First-principles data

Crystal, Functional, Remark, Reaction energy (each species adsorbed separately) [eV]
CH2* → CH* + H* on the Mo/N-terminated β-Mo2N(001) surface, optB88-vdW//rev-vdW-DF2, not checked against measurements, -0.54